formula, symmetry, system, method, remark, result, experimental value
gaseous IrCl2Br⁺, -, "quartet, cation of: bromodichloroiridium", ωB97X-D3(BJ), a ground state's spin is unsure, stockholder (Hirshfeld) charge on Ir 0.48 e; partial charge per Cl atom (Hirshfeld) 0.11 e; stockholder (Hirshfeld) charge on Br 0.31 e; Hirshfeld Nα − Nβ for the Ir atom 1.73; per-atom Cl Hirshfeld spin population 0.39; Hirshfeld Nα − Nβ for the Br atom 0.49, -
the reaction 14 Mo(s) + Mo(CO)6(g) → 6 Mo2C(s) + 3 MoO2(s), -, -, rev-vdW-DF2, "this method missed its lab check, putting depositions too far uphill", "reaction energy without zero-point or thermal corrections -12.88 eV; ΔG_rxn (200 °C, each gas at 1 bar) -11.18 eV; ΔG_rxn (300 °C, each gas at 1 bar) -10.78 eV; ΔG_rxn (400 °C, each gas at 1 bar) -10.40 eV", -
gas-phase ion-pair formation e⁻ + V(O)Me3 → VMe3⁺ (rearranged) + O⁻ + e⁻, -, -, r2SCAN-D4//ωB97X-D3(BJ), not checked against measurements, thermodynamic threshold energy at 0 K 12.37 eV, -
isolated Nb adatom on 2 ML of pseudomorphic Nb on Ta(110), -, -, r2SCAN+rVV10, functionals disagree on its spin; the added element's arrangement is assumed, "distance to the closest Nb atom at the transition state for the easiest surface hop 2.48 Å; elevation above the unadsorbed surface's outermost atom at the activated state of the easiest hop 1.87 Å; Bader charge at the saddle point of the lowest-barrier hop -0.06 e; abs(ms) of the adatom from Hirshfeld partitioning, saddle point of the lowest-barrier hop 1.29 μB", -
surface reaction CpH(ads) → Cp(ads) + H(ads) on Al3Sc(111) with Al/Sc termination, -, -, rev-vdW-DF2, not checked against measurements, "surface reaction energy ΔE, each adsorbate in its own cell -0.85 eV", -
Cu2O (copper oxide), "Pn-3m, #224", cobalt on the copper site, DD-RSH-CAM, this charge state isn't settled, "nearest-neighbour Co–O distance, charge state +2 1.86 Å; distance of the Co atom from the lattice site, charge +2 0.02 Å; nearest-neighbour Co–O distance, charge state +1 1.86 Å; distance of the Co atom from the lattice site, charge +1 0.00 Å; nearest-neighbour Co–O distance, charge state 0 1.86 Å; distance of the Co atom from the lattice site, charge 0 0.00 Å", -
a free-standing (-111) film of 6 cation layers cut from monoclinic (P21/c) HfO2, -, "bare, doped with 1 Be for Hf and 1 O vacancy per 44 Å² cell, dopants in the outermost cation layer", r2SCAN+rVV10, not checked against measurements, effective coordination number averaged over Be sites 3.0; mean distance from Be to its bonded neighbours 1.575 Å; average net Bader charge per Be atom 1.73 e; shortest Be–V_O distance 2.57 Å; mean change in the vectors of bonds distant from the dopant sites 0.01 Å, -
MeCHO adsorbed on amorphous SiO2 with 2.1 OSiMe3 and 2.1 OH per nm², -, "coverage 0.69 per nm², reacted: C3H7O (with CH3 from the surface, on Si)", RPBE-D3//r2SCAN+rVV10, "not checked against measurements; one small patch, and a learned potential made the glass; the surface is metastable, as it has a lower form; other products may be lower", reactive adsorption energy relative to the gas-phase molecule (negative = exothermic) -1.52 eV, -
"amorphous multicomponent oxide with In, Ga and Zn cations in a mole ratio of 2:1:2", -, "In atom (bonded to 6 O at 2.10 to 2.36 Å), no defects, quench #4", r2SCAN with semicore states, "such values missed their lab check, which had only other elements; a learned potential made the glass", quadrupole coupling constant C_Q of ¹¹⁵In -230 MHz, -
"amorphous multicomponent oxide with In, Ga and Zn cations in a mole ratio of 1:1:4", -, "In atom (neighbours O at 2.01, 2.08, 2.10 and 2.24 Å; nearest metal Zn at 3.12 Å; 2.66 Å from the defect) at an O vacancy (charge +2; the missing O was bonded to 1 In, 1 Ga and 2 Zn; nearest metals Ga at 2.0 Å, Zn at 2.1 Å, Zn at 2.6 Å, In at 2.7 Å and Zn at 3.2 Å)", DFT-r2SCAN, "such values missed their lab check, which had only other elements; a learned potential made the glass; includes a lasting rearrangement of the glass; the sign means little, as η is near 1", quadrupole coupling constant C_Q of ¹¹⁵In -330 MHz; ηQ 0.97, -
HfO2/SiO2 gate stack on Si0.75Ge0.25(001) biaxially strained to Si, -, Si atom (bonded to 1 O at 1.65 Å and 3 Si at 2.38 to 2.50 Å; 1.3 Å from the defect's centre; 0.4 Å into the Si0.75Ge0.25 from the Si0.75Ge0.25/SiO2 interface at the channel's upper face) at an O vacancy (charge 0; at the Si0.75Ge0.25/SiO2 interface at the channel's upper face) in a stack, HSE06 ΔSCF, atoms' shifts narrowly missed their lab check; one small model of the interface; the alloy is an ordered stand-in; the frozen core made Si's shifts 12% too large in test molecules, Si 2p binding energy minus its average over interior sites of the Si0.75Ge0.25 without the defect 1.19 eV, -
the aqueous cleavage of the Si-Sb bond of SiH2(OH)-SbH2 (a cluster model of antimony-doped silicon) by OH⁻, -, "3 further explicit waters, etchant at 1 mol/L, associative path", ωB97M-V/SMD//B3LYP-D4, this method missed its lab check, "free energy of the pre-reaction complex with respect to the isolated reactants at 25 °C -11.3 kJ/mol; activation free energy from the separated reactants to the first transition state (Si–O bond formation) at 25 °C 40.8 kJ/mol; Gibbs free energy of the first intermediate (adduct) relative to the separated reactants at 25 °C -3.8 kJ/mol; G(INT2) − G(separated reactants) at 25 °C (bond broken, new group on the center) -54.1 kJ/mol; ΔG(TS3, H transfer) vs. separated reactants at 25 °C -19.2 kJ/mol; Gibbs energy ΔG of the post-reactive complex relative to the reactants at infinite separation (25 °C) -81.3 kJ/mol", -
lone calcium atom on a free-standing one-layer 1H-MoSe2 membrane with one missing Se atom in the top face, -, "adatom arriving from the upper side, at its relaxed position, 80-atom periodic layer", HSE06+rVV10 on r2SCAN+rVV10 geometries, -, "HOMO level, with the atom-side vacuum level as zero -5.08 eV; lowest unoccupied level relative to vacuum on the atom side -3.62 eV", -
wurtzite-structure GaN with 41.7% of its cation sites occupied by In, -, "fully relaxed, single Ga28In20N48 SQS", DFT-PBEsol, not checked against measurements, "ε11^S (static, ⊥ c) 12.02; ε33^S (static) 13.27", -
H-covered Si(001)-2×1 with unrebonded SB steps, -, "reaction SiH4(g) + H* → SiH3* + H2(g) (exchange with a surface group; the molecule's Si atom gives one of its own H atoms to the leaving group, and takes the surface's) at a surface Si atom at a step's edge, 4.73 nm² cell", rev-vdW-DF2//r2SCAN+rVV10, not checked against measurements; a lower path may exist, "transition-state energy relative to the adsorbed state 2.21 eV; transition-state energy relative to the separated reactants 2.02 eV; energy barrier of the reverse surface reaction, from adsorbed products 2.10 eV; max(Ej − Ei) over all states i and later states j of the reaction path, including the desorbed state 2.21 eV", -
the aqueous cleavage of the Si-N bond of Si(NHSiH3)2F-NHSiH3 (a cluster model of silicon nitride) by NH2O⁻, -, "3 further explicit waters, etchant at 1 mol/L, associative path", ωB97M-V/C-PCM//B3LYP-D4, this method missed its lab check; ωB97M-V's Si-N barriers are far below those from measured etch rates, "overall free-energy barrier ΔG‡ (25 °C, largest climb from the reactants or any earlier minimum) 59.4 kJ/mol; log10(k_Eyring/s⁻¹) per bond at 25 °C with 1 mol/L etchant 2.4", -
"amorphous multicomponent oxide with In, Ga and Zn cations in a mole ratio of 1:3:2", -, "O atom (bonded to 2 Ga and 1 Zn; 3.02 Å from the defect) at an O vacancy (charge +2; the missing O was bonded to 2 Ga and 1 Zn; nearest metals Ga at 2.3 Å, Zn at 2.7 Å, Ga at 3.2 Å, Ga at 3.4 Å and Zn at 3.5 Å)", HSE06 on r2SCAN geometries, such values missed their lab check; a learned potential made the glass, C_Q (e²qQ/h) of ¹⁷O 4.93 MHz, -
α-Al2O3(0001) following HCl adsorption on the bare surface to θ = 15.3 nm⁻², -, cell area 1.37 nm², r2SCAN+rVV10, "a rebuilt layer, which a real surface needn't reach", "mean Bader charge before the modification, lifted surface O bonded to 1 H of the added atoms -1.71 e; average Bader charge after modification on lifted surface O bonded to 1 added H -1.53 e; mean intact O–Al back-bond length prior to modification for a raised surface O atom that binds 1 added H 1.730 Å; d_avg of uncleaved oxygen–aluminum back bonds once the surface is modified (lifted surface O carrying 1 added H) 1.828 Å", -
wurtzite Al0.75Sc0.25N with As on 2.08% of the anion sites, -, "stress-free, one quasi-random Al36Sc12N47As cell", DFT-HSE06, -, vL along c at constant D 9.28 km/s, -
the gas-phase dissociative electron attachment e⁻ + BrF5 → BrF4⁻ + F, -, -, B2GP-PLYP-D3(BJ)//ωB97X-D3(BJ), not checked against measurements, thermodynamic threshold energy at 0 K -3.15 eV, -
thermal atomic layer deposition of Mo on Mo(110) using Mo((CH3)3CN)2Cl2 followed by (CH3)3CNH2, -, "doses: 10 Pa for 2 s then 100 Pa for 10 s, with 5 s purges", a mean-field microkinetic model on rev-vdW-DF2 (worse than guessing on published processes), "this model missed its lab check; the model has no sink for the precursor's carbon, so any that stays limits growth; no growth of Mo, with solid C favoured; that may be false, as this functional puts deposition too far uphill", net Mo deposition per ALD cycle at 100 °C 0.00 atoms/nm²; net Mo deposition per ALD cycle at 200 °C 0.00 atoms/nm²; net Mo deposition per ALD cycle at 300 °C 0.00 atoms/nm²; net Mo deposition per ALD cycle at 400 °C 0.00 atoms/nm², -
zinc-blende AlP, F-43m, "Co on Al's site, charge -1, 3 unpaired electrons, no free-carrier scattering, 1e20 defects/cm³", PBEsol (partly with r2SCAN force constants) + T-matrix and Boltzmann transport, the same calculation in r2SCAN missed its lab check on dopants that give free carriers; the defect's scattering is probably a little low; leaves out scattering by the defect's spin or reorientation, "lattice thermal conductivity suppression (1 − κL/κL,0) at 300 K 28 %; 300 K thermal resistivity rise due to defects 4.8 m K/kW", -
reaction MoCl5(AsH3)(g) + e⁻ → MoCl4(AsH3)(g) + Cl⁻(g), -, -, B2GP-PLYP-D3(BJ)//ωB97X-D3(BJ), not checked against measurements, thermodynamic threshold energy at 0 K -1.52 eV, -
cyclo[C(C(C)(CH3))CHCHC(C)CHCH]* + O* → cyclo[C(C(C)(CH3))CHCC(C)CHCH]* + OH* on Ru(10-11), -, -, rev-vdW-DF2, -, "length of the breaking C-H bond in the transition state 1.57 Å; H-O bond length in the transition state (forming bond) 1.10 Å; rigid-slab imaginary frequency at the first-order saddle point, given as a positive number 622 cm⁻¹; q_ads(TS), net Bader charge -2.02 e; ZPE(TS) − ZPE(reactant state) -0.11 eV", -
Ni, "Fm-3m, #225", "hydrogen at an interstitial site, FM, lowest-energy site, H coordinated by 6 Ni", RPBE, -, closest H-Ni contact 1.81 Å; d(H–nearest ideal Ni site) 1.78 Å, -
amorphous phase of InGaZnO4 (270 K/ps quench), -, "O atom (bonded to 1 In, 1 Ga and 2 Zn at 1.86 to 2.22 Å), no defects, quench #6", DFT-r2SCAN, such values missed their lab check; a learned potential made the glass, C_Q (e²qQ/h) of ¹⁷O 3.94 MHz; ηQ 0.51, -
"amorphous WO3 with 4.1 OH per nm² (a model of tungsten's native oxide) versus methylated amorphous SiO2 (a model of SiOCH), with 2.8 Si-CH3 and 1.4 OH per nm²", -, "initial uptake of tricarbonyl(2,3-dimethylbutadiene)ruthenium with no inhibitor, under 10 Pa of precursor", transition-state theory on r2SCAN+rVV10 (no better than guessing on published processes), "this method missed its lab check on sticking probabilities; first steps on ideal surfaces, not a film's selectivity; one patch of a glass that a learned potential made; the limits are for a further step that takes 1 s or no time; the slab may have a lower form; this approach missed its lab check on selectivity; uptake on SiOCH may be too low; uptake on oxidised W may be too low", lower limit of log10 of the uptake rate on oxidized W over that on SiOCH at 150 °C 4.2; lower limit of log10 of the uptake rate on oxidized W over that on SiOCH at 250 °C 1.0; lower limit of log10 of the uptake rate on oxidized W over that on SiOCH at 350 °C -0.6; upper end of the estimated range of log10 of the oxidized W to SiOCH uptake rate ratio at 150 °C 8.9; upper end of the estimated range of log10 of the oxidized W to SiOCH uptake rate ratio at 250 °C 9.0; upper end of the estimated range of log10 of the oxidized W to SiOCH uptake rate ratio at 350 °C 9.0, -
Ga + Pt system (two neutral atoms in free space), -, "lowest-energy state found, separate α and β spatial orbitals", scalar-relativistic r2SCAN, -, ⟨S²⟩(R = 0.35 Å) 3.75; ⟨S²⟩(R = 0.4 Å) 3.75; ⟨S²⟩(R = 0.45 Å) 3.75; ⟨S²⟩(R = 0.5 Å) 0.76; ⟨S²⟩(R = 0.6 Å) 0.76; ⟨S²⟩(R = 0.7 Å) 0.76, -
amorphous In-Ga oxide (In:Ga = 3:1), -, "H atom (neighbours Ga at 1.66 Å (which has 3 O), In at 1.96 Å (5 O); nearest O at 2.71 and 2.72 Å) at an O vacancy holding one H (charge 0; as H on metal; the missing O was bonded to 2 In and 2 Ga; nearest metals Ga at 2.0 Å, In at 2.3 Å, Ga at 2.4 Å, In at 2.4 Å and Ga at 3.4 Å)", HSE06 on r2SCAN geometries, a learned potential made the glass; it may ionize in a larger cell; this form is never the stable one in HSE06, local s spin magnetization inside the PAW sphere 0.000 electrons, -
"NbCl5 adsorbed on fluorinated monoclinic HfO2(-111), with 18.3 F per nm²", -, "coverage 0.76 per nm², intact", RPBE-D3//r2SCAN+rVV10, "not checked against measurements; partly dissociated, with a bond stretched by over 18%; the surface is metastable, as it has a lower form; a bond of the surface opens", ΔE_ads (negative means binding) -1.13 eV, -
CH2NCH2* → CH2NCH* + H* on Ir(111), -, -, harmonic transition-state theory on rev-vdW-DF2, this method missed its lab check on barriers, lg(k_fwd/s⁻¹) at 200 °C 9.0; lg(k_fwd/s⁻¹) at 300 °C 9.7; lg(k_fwd/s⁻¹) at 400 °C 10.2; log10 of the reverse reaction rate per site in s⁻¹ at unit coverages and 300 °C 6.5, -
beta-Ga2O3, -, "magnesium on the gallium site, Ga site type: 6 × O at mean 2.00 Å, spin polarization 1 μB at q = 0 and 0 μB at q = -1", HISS, this level is far from its measurements; this method missed its lab check, charge-state transition level (0/-) referenced to the VBM 1.43 eV; charge-state transition level (0/-) under the CBM 3.96 eV, "Ga2O3 (β, C2/m): defect level above the valence band 1.05 eV (for Mg, acceptor, peak specific to Mg doping, approximate, PICTS), defect level above the valence band 1.1 eV (single crystal, for Mg, acceptor (0/-), level assumed equal to activation energy, resistivity activation energy)"